First-principles data

ZrSn2S6 (P-3m1)
functional: PBE+D3(BJ)
low-frequency dielectric constant: 22.1

Mg2ZnO3 (P-6m2)
functional: DFT-PBE
low-frequency dielectric constant: 10.3

BaSrO2 (R-3m), -4.5% biaxial strain in the (0001) plane, other dimensions held
functional: DFT-PBE
remark: doubtful
low-frequency dielectric constant: 24.1

cubic K2SiF6
functional: DFT-PBE
low-frequency dielectric constant: 6.4

HfO2 (P42/nmc), P = 5 GPa
functional: DFT-PBE
remark: doubtful
low-frequency dielectric constant: 68.1
lab value: HfO2 (phase not stated) at ambient pressure: static permittivity = 21 (approximate value)

wurtzite SiC, initial structure: wurtzite
functional: DFT-PBE
low-frequency dielectric constant: 10.6
lab value: SiC (3C and 6H): static permittivity = 9.7

wurtzite GaN, biaxial ε_∥ = -1.5%, (0001) plane
functional: DFT-PBEsol
low-frequency dielectric constant: 10.1
lab value: unstrained GaN (2H, P63mc): static permittivity = 8.9

Mg2TiSiO6 (R3), at 6 GPa
functional: DFT-PBE
low-frequency dielectric constant: 13.6

tetragonal PbTiO3 (P4mm), -1% biaxial strain in the (001) plane
functional: DFT-PBE
low-frequency dielectric constant: 30.7
lab value: unstrained PbTiO3 (perovskite, P4mm): static permittivity = 200 (approximate value)

AgLaO2 (P63/mmc), P = 5 GPa
functional: BLYP
low-frequency dielectric constant: 11.1

ordered Si0.25Ge0.75C (P-43m), +1% uniaxial strain parallel to [001]
functional: DFT-PBEsol
low-frequency dielectric constant: 11.0

OsCa2H6 (Fm-3m)
functional: DFT-PBEsol
low-frequency dielectric constant: 11.2

wurtzite BN, biaxial ε_∥ = +1%, (11-20) plane
functional: DFT-PBEsol
low-frequency dielectric constant: 6.9
lab value: unstrained BN (phase not stated): static permittivity = 7.1

Al2GaPAs2 (P3m1), +2.25% biaxial (0001) strain at constant perpendicular cell length
functional: DFT-PBE
remark: doubtful
low-frequency dielectric constant: 13.3

InAlN2 (P3m1), -2% biaxial strain in the (11-20) plane
functional: DFT-PBEsol
remark: doubtful
low-frequency dielectric constant: 10.5

Al2Ga3InN6 (P-4m2)
functional: DFT-PBE
low-frequency dielectric constant: 10.9